Computed values

a free-standing (111) slab of monoclinic (P21/c) ZrO2 with 6 cation layers (Gd-doped in the top cation layer, 2 Gd on Zr sites and 1 oxygen vacancy per 49 Å², unpassivated) was studied in one-shot HSE06 on r²SCAN+rVV10 orbitals and geometries (remark: the same calculation in r2SCAN+rVV10 missed its lab check), where its segregation energy relative to the film center (negative if favorable) equals -0.922 eV per Gd.
Within LDA on r²SCAN+rVV10 geometries, a slab model of the orthorhombic Pca21 HfO2 (111) surface (free-standing, 6 cation layers) (c-polarized, +P face with 1 extra OH⁻ and −P face with 1 extra H⁺, doped 2 Gd for Hf with 1 O vacancy per 45 Å² cell, dopants at the +P surface) (remark: the same calculation in r2SCAN+rVV10 missed its lab check; includes a lasting rearrangement of the host; the doped film is only metastable with the dopants in the middle) is found to have a segregation energy relative to the film center (negative if favorable) of -1.193 eV per Gd.
a free-standing (010) film of 6 cation layers cut from polar orthorhombic (Pca21) Hf0.5Zr0.5O2 (polar axis c, Hf and Zr in alternate planes, 2×1 cell, bare, doped with 2 Gd for Hf and 1 O vacancy per 53 Å² cell, dopants in the second cation layer) was studied in r²SCAN on r²SCAN+rVV10 geometries (remark: the same calculation in r2SCAN+rVV10 missed its lab check; includes a move of the O vacancy to the surface; the doped film is only metastable with the dopants in the middle; includes a rearrangement of a face with the dopants in the middle), where its segregation energy relative to the film center (negative if favorable) equals 0.083 eV per Gd.